Calculated properties

Calculations on a W atom (in F5W; bonded to 5 F, and to O of the surface) of the adsorbed product of the step O-H* + WF6 → O-WF5* + HF on a-Al2O3 with OH coverage of 7.2 nm⁻² (at a coverage of 0.90/nm²) with HSE06 ΔSCF on r2SCAN+rVV10 geometries (remark: not checked against measurements; one small patch, and a learned potential made the glass; the surface is metastable, as it has a lower form; the product may have lower forms; less sure, as electrons probably drifted into a level that the hole pulls down; less sure for a transition metal in a compound) yield a W 4f7/2 BE shift from W with 6 bonded F neighbors in WF6 vapor of -3.23 eV.
Calculations on Zn migration by the vacancy mechanism in IrO2 (space group P42/mnm) (on Ir's site, paired with a vacancy of Ir, rich limits set by the pure elements or spontaneous vacancies, ignoring other compounds) with optB86b-vdW on r2SCAN geometries (remark: the same calculation in r2SCAN missed its lab check; a structure wasn't relaxed in its final electronic state; diffusion in real samples may be far faster) yield an Ea for diffusion, equilibrium cv, Ir-rich of 7.10 eV and an Ea for diffusion, equilibrium cv, O-rich of 4.26 eV.
Calculations on the product complex of the gas-phase abstraction Ru(cod)(CO)3 + NH2 → Ru(cyclo[CH2CH2CHCHCH2CHCHCH])(CO)3 + NH3 (doublet; cod: 1,5-cyclooctadiene) with ωB97X-D3(BJ) yield a molar entropy at 298 K and 1 bar referenced to the isolated reactants of -108.3 J/(mol K), a net charge of the first reactant fragment from Hirshfeld population analysis of 0.10 e and a net spin population on the first reactant fragment of 1.00.
With harmonic transition-state theory on RPBE//rev-vdW-DF2, we obtain for the reaction Ru(PhEt)(chd)* → Ru(cyclo[C(CH2CH2)CHCHCHCHCH])(chd)* + H* on Ru(10-15) precovered with 5.9 CO per nm² (1.69 nm² cell, PhEt: ethylbenzene, chd: 1,3-cyclohexadiene) (remark: may be too fast, as any rise to the separated fragments isn't counted) a decadic logarithm of the reactive sticking coefficient at 300 °C in the absence of blocking by the layer of -20.0.